Within HSE06 hybrid DFT, Ba<sub>4</sub>MgZn<sub>3</sub>Al<sub>2</sub> in Cm, monoclinic is found to have a calculated band gap of 0.00 eV. Within optB88-vdW, Mg<sub>5</sub>CdO<sub>6</sub> in P2/m, monoclinic (at the lattice parameters of Mg<sub>5</sub>ZnO<sub>6</sub>) is found to have a calculated band gap of 3.14 eV. Al4PAs2Sb in P-4m2 was studied in GGA-PBEsol, where its calculated band gap equals 0.93 eV. Sc<sub>2</sub>AlP in Cmcm, orthorhombic was studied in r2SCAN meta-GGA, where its calculated band gap equals 0.00 eV. Hf<sub>4</sub>Ta<sub>4</sub>Se<sub>3</sub>S in I4mm, tetragonal was studied in HSEsol, where its calculated band gap equals 0.00 eV. Within B3LYP, AsNbO<sub>4</sub> in Cmc2<sub>1</sub>, orthorhombic is found to have a calculated band gap of 3.73 eV. V<sub>2</sub>PdN in R-3m, rhombohedral was studied in HSE12+SOC, where its calculated band gap equals 0.00 eV. Within HSE06 hybrid DFT, InLaPt<sub>4</sub> in F-43m, cubic is found to have a calculated band gap of 0.00 eV. Within GGA-PBEsol, CuAgZnGeS<sub>4</sub> in I-4, tetragonal (applied [110]–[001] shear of +1.12%) is found to have a calculated band gap of 0.31 eV. RbKAu<sub>2</sub>SeS in Amm2, orthorhombic was studied in r²SCAN+D3(BJ)-ATM, where its calculated band gap equals 2.25 eV. Within GGA-PBEsol, ZrZnCu<sub>4</sub> in F-43m, cubic (at the lattice parameters of ZrAuCu<sub>4</sub>) is found to have a calculated band gap of 0.00 eV. Within LMBJ, cubic spinel cadmium indate is found to have a calculated band gap of 3.30 eV.